SrYPt (Pnma) by r²SCAN => formation energy from the elements -0.83 eV/atom
SbBrF2 (Ama2) by r2SCAN+rVV10 => formation energy from the elements -1.86 eV/atom
Nb9O21(PO4) (C2) by r2SCANh => formation energy from the elements -2.87 eV/atom
Pd3AgH (Pm-3m) by PBE => formation energy from the elements -0.07 eV/atom
Cs₂LiLaI₆ (I4/m) by r2SCAN+rVV10 => formation energy from the elements -1.71 eV/atom
Zr₂Cu₂In (P4/mbm) by r²SCAN => formation energy from the elements -0.32 eV/atom
Tl₂Te (P6₃/mmc) by HSE06+D3 => formation energy from the elements -0.21 eV/atom [experiment: Tl2Te (C2/c): formation enthalpy -80.3 kJ/mol (298 K)]
CsAsS₂O₈ (P1) by r2SCAN+rVV10 => formation energy from the elements -1.55 eV/atom
MgZr2Re (Fm-3m) by PBE => formation energy from the elements -0.10 eV/atom
Ga₄GeSiS₄ (R3m) by r2SCAN+D4 => formation energy from the elements -0.59 eV/atom
MgGa₂I₈ (C2/m) by r2SCAN+rVV10 => formation energy from the elements -0.72 eV/atom
Hf2Pd2GaBi (P-4m2) by r²SCAN => formation energy from the elements -0.59 eV/atom
NaNbS₂ (P6₃/mmc) by r²SCAN => formation energy from the elements -1.43 eV/atom
LiTl (Pm-3m) by r²SCAN => formation energy from the elements -0.25 eV/atom [experiment: formation enthalpy -53.6 kJ/mol (β-brass type, 298 K)]
InTaS₂ (P6̄m2) by r²SCAN => formation energy from the elements -1.01 eV/atom
CeTaN3 (P4mm) by r²SCAN => formation energy from the elements -1.45 eV/atom
Li₄FeSb₂ (P4/nmm) by r²SCAN => formation energy from the elements -0.49 eV/atom
CsSnSb (Pnma) by r2SCAN+rVV10 => formation energy from the elements -0.40 eV/atom
CdGa2S4 (P-3m1) by r2SCAN+rVV10 => formation energy from the elements -0.77 eV/atom
SmRuGe (Pnma) by r²SCAN => formation energy from the elements -0.72 eV/atom
K₂CuGaP₂ (Pmmn) by r2SCAN+rVV10 => formation energy from the elements -0.50 eV/atom
NbO₂(ClO₂) (Cc) by r2SCAN+rVV10 => formation energy from the elements -1.54 eV/atom
GaThSbO₆ (P312) by BEEF-vdW => formation energy from the elements -2.32 eV/atom
phenakite-type LiZnPO₄ by r2SCAN+rVV10 => formation energy from the elements -2.36 eV/atom
KScTe₂ (R3̄m) by r²SCAN => formation energy from the elements -1.49 eV/atom
CaSnO3 (R-3) by r²SCAN => formation energy from the elements -2.49 eV/atom
NaHf₂N₃ (Immm) by r²SCAN => formation energy from the elements -1.62 eV/atom
LuBe13 (Fm-3c) by r²SCAN => formation energy from the elements -0.19 eV/atom
NaTl2YCl6 (Fm-3m) by r2SCAN+rVV10 => formation energy from the elements -1.99 eV/atom
HoTl₃In₄ (P4/mmm) by r²SCAN => formation energy from the elements -0.23 eV/atom
RaPdH₂ (P4/mmm) by r2SCAN+rVV10 => formation energy from the elements -0.48 eV/atom
CaGa2Ge2 (P-3m1) by r²SCAN => formation energy from the elements -0.37 eV/atom